α-cristobalite SiO2(101) with 4.9 single silanols per nm², band of the Si-O stretch of O bonded to Si and Ta (mixed with the Ta-O stretch of O bonded to Si and Ta; one mode per cell) at the reacting site after the step Ta-O-H* + HfCl4 → Ta-O-HfCl3* + HCl (earlier: TaCl5 binds at O-H and loses Cl as HCl, then H2O replaces the grafted group's Cl with OH, releasing HCl (four times)), 1.6 nm² cell
functional: PBEsol
remark: such values missed their lab check in r2SCAN+rVV10; the product may have lower forms
harmonic wavenumber: 1015 cm-1